First-principles data

A sheet of WSTe (space group Pmma) (3 layers) was studied in rVV10, where its ionization potential equals 4.88 eV.
the WTl2Cl4Br2(110) surface (space group C2/m, #12) (11.4 Å thick film) was studied in HSE06, where its ionization potential equals 4.91 eV.
Within MGGAC, the (11-20) surface of CaTiSb2 (space group R3m) (6.0 Å film) is found to have an ionization potential of 3.63 eV.
Within PBEsol, the BaSrCdPBi(110) surface (space group Cmc2_1, #36) (13.3 Å thick film) is found to have an ionization potential of 2.74 eV.
Within SG4, the SnZrSr2O6(010) surface (space group P2_1/c, #14) (5.8 Å thick film) is found to have an ionization potential of 4.84 eV.
Within HSE06, the In2ZnGeN4(100) surface (space group I-42m, #121) (7.1 Å thick film) is found to have an ionization potential of 6.30 eV.
A sheet of InSiTe3 (space group P-31m, #162) (2L) was studied in rev-vdW-DF2, where its ionization potential equals 5.31 eV.
Within HLE17, the KNCO(11-20) surface (space group R3m, #160) (10.4 Å thick film) is found to have an ionization potential of 7.08 eV.